When gaseous SiFCl2I⁺ (doublet, cation of: dichlorofluoroiodosilane) is calculated with ωB97X-D3(BJ), the minimum Cl-Si-I angle is 98 °, the widest Cl–Si–I angle is 107 ° and the F-Si-I bond angle is 103 °.